{"formula": "TiN(111), with a full layer of O in the places of the next N, and H on one O in three versus amorphous SiO2 with 4.1 OH per nm²", "case": "initial uptake of tricarbonyl(trimethylenemethane)ruthenium after the inhibitor (dimethylamino)trimethylsilane (100 Pa; a layer with a one-molecule gap in each cell wherever it stays), precursor at 10 Pa", "xc": "transition-state theory on optB88-vdW//r²SCAN+rVV10 (no better than guessing on published processes)", "remark": "r2SCAN+rVV10 missed its lab check on sticking probabilities; first steps on ideal surfaces, not a film's selectivity; one patch of a glass that a learned potential made; the limits are for a further step that takes 1 s or no time; the reference surface relaxed to a lower form; the slab has a lower form; this approach missed its lab check on selectivity; uptake on SiO2 is rough; uptake on oxidised TiN is rough", "lower limit of log10 of the uptake rate on oxidized TiN over that on SiO2 at 250 °C": 2.5, "log10 of the oxidized-TiN/SiO2 uptake rate ratio, upper limit, at 250 °C": 4.6}